Simulation summary

We ran HSE06 hybrid DFT on MgScPt (I4mm) (in the MgScNi lattice) and found that its calculated band-gap energy is 0.00 eV.
We ran r2SCAN meta-GGA on Si5C3Sn2 (Imm2) and found that its formation energy per atom is 0.22 eV atom⁻¹.
When CaHAs (Pnma) is calculated with DFT-LDA, the volume is 17.8 Å³/atom.
We ran r²SCAN+rVV10 on HfRhNiCu (Pmmm) and found that its DOS near EF (about ±0.2 eV) is 0.267 states/eV per atom and its average Fermi velocity is 3.087 10⁵ m/s.
When HfIrPtAu (Pmmm) is calculated with r2SCAN meta-GGA, the volume is 16.3 Å³/atom.
We ran r²SCAN+D3(BJ) on Hf4PtS6Se4 (P3m1) and found that its volumetric mass density is 6.894 g/cm3, its average nearest-neighbor distance is 2.545 Å, its unit-cell parameter a is 3.662 Å, its lattice parameter c is 29.39 Å and its mean bond length between the Pt site and its 6 nearest neighbours is 2.457 Å.
When AlVCl6 (R-3) is calculated with SCAN, the total magnetic moment per atom is 0.25 μB/atom.
We ran DFT (PBEsol) on YMnAl2 (Cmcm) and found that its DOS near EF (about ±0.2 eV) is 0.707 states/eV per atom, its near-EF spin polarization is -0.77 %, its Voigt–Reuss–Hill shear modulus is 48.46 GPa, its modulus of elasticity (Hill average) is 121.7 GPa, its maximum local spin moment is 2.783 Bohr magnetons and its isotropic Poisson ratio (VRH) is 0.256.
We ran TM on TiTaInC (P63mc) and found that its formation energy per atom is -0.68 eV atom⁻¹.
We ran r2SCAN meta-GGA on Pt2P3N (P21) and found that its wavenumber of the lowest-lying optical phonon at the Brillouin zone centre (negative if imaginary) is 116.1 cm⁻¹.
We ran DFT (PBEsol) on YGeBi (Cmcm) and found that its Debye temperature from elastic constants is 252.8 K.
When CsTiO6I (P312) is calculated with MACE-MPA-0+D3(BJ) (machine-learned potential), the bulk modulus B is 48 GPa.
When WMo2Se2Te4 (P3m1) ((0001)-plane biaxial strain: +2%) is calculated with HSE06 hybrid DFT, the calculated min. direct gap is 0.648 eV.
We ran SevenNet-l3i5 (machine-learned potential) on ordered Nb2.5Ta0.5Ir (P-4m2) and found that its formation energy per atom is -0.40 eV atom⁻¹.
We ran MS-B86bl on HfGe3Zr4N2 (Fmmm) and found that its DOS near EF (about ±0.2 eV) is 0.661 states/eV per atom.
When In2Ga2N3Sb (R3m) is calculated with DFT-LDA (remark: doubtful: it includes the strain energy of another functional's geometry), the formation energy per atom is -0.06 eV atom⁻¹.
When Ba2CoZnO2Se2 (P3m1) is calculated with HSE06 hybrid DFT (remark: not the ground state), the volumetric mass density is 5.315 g/cm3, the average nearest-neighbor distance is 2.212 Å, the unit-cell parameter a is 4.174 Å, the lattice parameter c is 12.20 Å and the mean bond length between the Ba site and its 3 nearest neighbours is 2.544 Å.
We ran HSEsol+SOC on SrPt3Sn2 (P6/mmm) (remark: without LO-TO splitting) and found that its maximum zone-center phonon frequency (no LO-TO splitting) is 211 cm⁻¹.
When In4N2AsSb (Pmm2) is calculated with DFT-LDA, the DOS near EF (about ±0.2 eV) is 0.221 states/eV per atom.
We ran PET-OMAD-S (machine-learned potential) on Sc3Bi2S (Immm) and found that its formation energy per atom is -1.09 eV atom⁻¹.
We ran r2SCAN meta-GGA on CsTlHfF6 (P312) and found that its wavenumber of the lowest-lying optical phonon at the Brillouin zone centre (negative if imaginary) is -33.76 cm⁻¹, its mean high-frequency relative permittivity is 2.121, its orientationally averaged refractive index in the long-wavelength limit is 1.456 and its refractive index difference ne − no is -0.075.
We ran r²SCAN+SOC on B3P2Sb (P-4m2) and found that its formation energy per atom is -0.09 eV atom⁻¹.
When Mg2BeS3 (Cc) is calculated with DFT (PBEsol) (remark: without LO-TO splitting), the maximum zone-center phonon frequency (no LO-TO splitting) is 519 cm⁻¹.
When GaAl3BP5 (R3m) ((0001)-plane biaxial strain: +2%) is calculated with r²SCAN+rVV10, the volume is 19.2 Å³/atom.